| Formula | Symmetry | Case | Method | Remark | Result |
|---|---|---|---|---|---|
| CdSbAs | P3m1 | - | r²SCAN | - | elastic stiffness coefficient c33 71.79 GPa; elastic stiffness coefficient c44 25.54 GPa; Voigt-Reuss-Hill Poisson ratio ν_VRH 0.295; longitudinal sound velocity vl (polycrystalline) 3.385 km s⁻¹; isotropic aggregate VS 1.824 km s⁻¹; ΘD (elastic) 207.4 K |
| RhSeBr | P3m1 | - | rev-vdW-DF2 | - | elastic stiffness coefficient c33 29.55 GPa; elastic stiffness coefficient c44 10.44 GPa; Voigt-Reuss-Hill Poisson ratio ν_VRH 0.281 |
| Ti₆Ge₂Ta | P6̄2m, hexagonal | - | GGA-PBEsol | - | elastic stiffness coefficient c33 138.8 GPa; elastic stiffness coefficient c44 78.33 GPa; Voigt-Reuss-Hill Poisson ratio ν_VRH 0.316; longitudinal sound velocity vl (polycrystalline) 5.411 km s⁻¹; isotropic aggregate VS 2.807 km s⁻¹; ΘD (elastic) 367.3 K |
| NiPdNa₂H₆ | P3̄m1, trigonal | - | GGA-PBEsol | - | elastic stiffness coefficient c33 238.7 GPa; elastic stiffness coefficient c44 5.41 GPa |
| ZnCd₂Se₂Te | I4̄m2, tetragonal | - | GGA-PBEsol | - | elastic stiffness coefficient c33 65.35 GPa; elastic stiffness coefficient c44 23.52 GPa; Voigt-Reuss-Hill Poisson ratio ν_VRH 0.348; longitudinal sound velocity vl (polycrystalline) 3.625 km s⁻¹; isotropic aggregate VS 1.750 km s⁻¹; ΘD (elastic) 192.9 K |
| ZnCuSrGe₂ | I4̄m2, tetragonal | - | GGA-PBEsol | - | elastic stiffness coefficient c33 134.0 GPa; elastic stiffness coefficient c44 47.63 GPa; Voigt-Reuss-Hill Poisson ratio ν_VRH 0.244; longitudinal sound velocity vl (polycrystalline) 4.569 km s⁻¹; isotropic aggregate VS 2.660 km s⁻¹; ΘD (elastic) 331.1 K |
| AuScHg | P6̄2m, hexagonal | - | GGA-PBEsol | - | elastic stiffness coefficient c33 96.46 GPa; elastic stiffness coefficient c44 37.69 GPa; Voigt-Reuss-Hill Poisson ratio ν_VRH 0.364; longitudinal sound velocity vl (polycrystalline) 3.404 km s⁻¹; isotropic aggregate VS 1.575 km s⁻¹; ΘD (elastic) 196.1 K |
| Sn₄CuPd | P4/mmm, tetragonal | - | GGA-PBEsol | - | elastic stiffness coefficient c33 125.5 GPa; elastic stiffness coefficient c44 12.98 GPa; Voigt-Reuss-Hill Poisson ratio ν_VRH 0.402; longitudinal sound velocity vl (polycrystalline) 3.641 km s⁻¹; isotropic aggregate VS 1.474 km s⁻¹; ΘD (elastic) 177.2 K |
| CuNi7Sn8 | P-3m1 | - | GGA-PBEsol | - | elastic stiffness coefficient c33 204.4 GPa; elastic stiffness coefficient c44 84.47 GPa; Voigt-Reuss-Hill Poisson ratio ν_VRH 0.311; longitudinal sound velocity vl (polycrystalline) 4.733 km s⁻¹; isotropic aggregate VS 2.479 km s⁻¹; ΘD (elastic) 321.5 K |
| ordered Pt₅Al₀.₅Ga₀.₅As | I4/mmm, tetragonal | - | HSEsol | - | elastic stiffness coefficient c33 325.6 GPa; elastic stiffness coefficient c44 93.51 GPa; Voigt-Reuss-Hill Poisson ratio ν_VRH 0.345; longitudinal sound velocity vl (polycrystalline) 4.560 km s⁻¹; isotropic aggregate VS 2.215 km s⁻¹; ΘD (elastic) 299.2 K |
| Hf₃GeO₈ | I4̄2m, tetragonal | - | GGA-PBEsol | - | elastic stiffness coefficient c33 352.5 GPa; elastic stiffness coefficient c44 21.28 GPa; Voigt-Reuss-Hill Poisson ratio ν_VRH 0.382 |
| Hf2FeIn | P4/mmm | - | HSE | - | elastic stiffness coefficient c33 189.5 GPa; elastic stiffness coefficient c44 38.51 GPa; Voigt-Reuss-Hill Poisson ratio ν_VRH 0.286; longitudinal sound velocity vl (polycrystalline) 4.189 km s⁻¹; isotropic aggregate VS 2.292 km s⁻¹; ΘD (elastic) 287.2 K |
| Ag₃ZnCu₂Y₆ | I4mm, tetragonal | - | GGA-PBEsol | - | elastic stiffness coefficient c33 109.4 GPa; elastic stiffness coefficient c44 39.91 GPa; Voigt-Reuss-Hill Poisson ratio ν_VRH 0.307; longitudinal sound velocity vl (polycrystalline) 4.237 km s⁻¹; isotropic aggregate VS 2.236 km s⁻¹; ΘD (elastic) 266.3 K |
| Ga₂InBSb₄ | R3m, rhombohedral | - | GGA-PBEsol | - | elastic stiffness coefficient c33 121.5 GPa; elastic stiffness coefficient c44 26.65 GPa; Voigt-Reuss-Hill Poisson ratio ν_VRH 0.274; Vickers hardness HV from an empirical formula 4.412 GPa; longitudinal sound velocity vl (polycrystalline) 4.046 km s⁻¹; isotropic aggregate VS 2.256 km s⁻¹ |
| ZrK₂F₆ | P6̄2m, hexagonal | lattice parameters set to K₂UF₆ values | r²SCAN | - | elastic stiffness coefficient c33 86.61 GPa; elastic stiffness coefficient c44 13.08 GPa; Voigt-Reuss-Hill Poisson ratio ν_VRH 0.254; longitudinal sound velocity vl (polycrystalline) 4.104 km s⁻¹; isotropic aggregate VS 2.358 km s⁻¹; ΘD (elastic) 314.1 K |
| InNbTaGe | P3̄m1, trigonal | - | HSE | doubtful: it relaxed to a cell whose proportions differ from the given one's by over 8% | elastic stiffness coefficient c33 172.5 GPa; elastic stiffness coefficient c44 113.0 GPa; Voigt-Reuss-Hill Poisson ratio ν_VRH 0.365; longitudinal sound velocity vl (polycrystalline) 4.149 km s⁻¹; isotropic aggregate VS 1.913 km s⁻¹; ΘD (elastic) 238.8 K |
| YAgO2 | P63/mmc | - | r²SCAN | - | elastic stiffness coefficient c33 268.9 GPa; elastic stiffness coefficient c44 8.85 GPa; Voigt-Reuss-Hill Poisson ratio ν_VRH 0.380 |
| In₆CoLa | P4/mmm, tetragonal | - | HSE | - | elastic stiffness coefficient c33 93.56 GPa; elastic stiffness coefficient c44 27.29 GPa; Voigt-Reuss-Hill Poisson ratio ν_VRH 0.313; longitudinal sound velocity vl (polycrystalline) 3.688 km s⁻¹; isotropic aggregate VS 1.922 km s⁻¹; ΘD (elastic) 221.7 K |
| Ca2Ir4CdSi3 | P-4m2 | - | r²SCAN | - | elastic stiffness coefficient c33 229.5 GPa; elastic stiffness coefficient c44 36.20 GPa; Voigt-Reuss-Hill Poisson ratio ν_VRH 0.357; longitudinal sound velocity vl (polycrystalline) 4.727 km s⁻¹; isotropic aggregate VS 2.226 km s⁻¹; ΘD (elastic) 286.8 K |
| Ir₂NbTiY | I4̄m2, tetragonal | - | HSE | - | elastic stiffness coefficient c33 252.6 GPa; elastic stiffness coefficient c44 43.72 GPa; Voigt-Reuss-Hill Poisson ratio ν_VRH 0.358; longitudinal sound velocity vl (polycrystalline) 4.852 km s⁻¹; isotropic aggregate VS 2.280 km s⁻¹; ΘD (elastic) 283.2 K |
| Ta₄V₂C₃N₃ | P3m1, trigonal | lattice parameters set to V₂W₄C₃N₃ values | r²SCAN | - | elastic stiffness coefficient c33 917.9 GPa; elastic stiffness coefficient c44 172.8 GPa; Voigt-Reuss-Hill Poisson ratio ν_VRH 0.272; longitudinal sound velocity vl (polycrystalline) 7.340 km s⁻¹; isotropic aggregate VS 4.106 km s⁻¹; ΘD (elastic) 634.5 K |
| Sn₃InAg₄Ba₂ | P4̄m2, tetragonal | - | HSE | - | elastic stiffness coefficient c33 75.90 GPa; elastic stiffness coefficient c44 22.61 GPa; Voigt-Reuss-Hill Poisson ratio ν_VRH 0.307; longitudinal sound velocity vl (polycrystalline) 3.296 km s⁻¹; isotropic aggregate VS 1.740 km s⁻¹; ΘD (elastic) 193.0 K |
| AlFeSc₂C | P4/mmm, tetragonal | - | DFT-LDA | - | elastic stiffness coefficient c33 395.8 GPa; elastic stiffness coefficient c44 87.61 GPa; Voigt-Reuss-Hill Poisson ratio ν_VRH 0.249; longitudinal sound velocity vl (polycrystalline) 7.802 km s⁻¹; isotropic aggregate VS 4.510 km s⁻¹; ΘD (elastic) 614.1 K |
| Bi₂Ca₅O₂ | P4/mmm, tetragonal | - | GGA-PBEsol | - | elastic stiffness coefficient c33 104.6 GPa; elastic stiffness coefficient c44 34.65 GPa; Voigt-Reuss-Hill Poisson ratio ν_VRH 0.241; longitudinal sound velocity vl (polycrystalline) 4.441 km s⁻¹; isotropic aggregate VS 2.593 km s⁻¹; ΘD (elastic) 298.7 K |
| Nb₃S₂ | I4/mmm, tetragonal | - | GFN1-xTB (tight binding) | doubtful: it relaxed to a cell whose proportions differ from the given one's by over 8% | elastic stiffness coefficient c33 127.8 GPa; elastic stiffness coefficient c44 40.67 GPa; Voigt-Reuss-Hill Poisson ratio ν_VRH 0.278 |
| CoNi5Si3 | I-4m2 | on the lattice of CoPt5Si3 | r²SCAN | - | elastic stiffness coefficient c33 108.9 GPa; elastic stiffness coefficient c44 42.78 GPa; Voigt-Reuss-Hill Poisson ratio ν_VRH 0.250; longitudinal sound velocity vl (polycrystalline) 4.559 km s⁻¹; isotropic aggregate VS 2.633 km s⁻¹; ΘD (elastic) 354.7 K |
| W2Mo5 | I4/mmm | - | GGA-PBEsol | - | elastic stiffness coefficient c33 510.5 GPa; elastic stiffness coefficient c44 118.2 GPa; Voigt-Reuss-Hill Poisson ratio ν_VRH 0.301; longitudinal sound velocity vl (polycrystalline) 6.018 km s⁻¹; isotropic aggregate VS 3.211 km s⁻¹; ΘD (elastic) 429.0 K |
| Ca5PdAg4 | P4/mmm | - | GGA-PBEsol | - | elastic stiffness coefficient c33 60.43 GPa; elastic stiffness coefficient c44 24.26 GPa; Voigt-Reuss-Hill Poisson ratio ν_VRH 0.307; longitudinal sound velocity vl (polycrystalline) 3.696 km s⁻¹; isotropic aggregate VS 1.950 km s⁻¹; ΘD (elastic) 226.8 K |
| CsAuBr2I | I4/mmm | - | GGA-PBEsol | - | elastic stiffness coefficient c33 34.21 GPa; elastic stiffness coefficient c44 0.87 GPa; Voigt-Reuss-Hill Poisson ratio ν_VRH 0.372 |
| TeAsBr | P3m1 | - | PBEsol+D3(BJ) | - | elastic stiffness coefficient c33 55.36 GPa; elastic stiffness coefficient c44 24.78 GPa; Voigt-Reuss-Hill Poisson ratio ν_VRH 0.249 |
| OsPd8 | I4/mmm | - | r²SCAN | - | elastic stiffness coefficient c33 254.2 GPa; elastic stiffness coefficient c44 92.44 GPa; Voigt-Reuss-Hill Poisson ratio ν_VRH 0.348; longitudinal sound velocity vl (polycrystalline) 4.704 km s⁻¹; isotropic aggregate VS 2.272 km s⁻¹; ΘD (elastic) 309.3 K |
| InAg₂NaCl₆ | R3, rhombohedral | - | GGA-PBEsol | - | elastic stiffness coefficient c33 39.95 GPa; elastic stiffness coefficient c44 7.90 GPa; Voigt-Reuss-Hill Poisson ratio ν_VRH 0.395; longitudinal sound velocity vl (polycrystalline) 3.373 km s⁻¹; isotropic aggregate VS 1.403 km s⁻¹; ΘD (elastic) 164.8 K |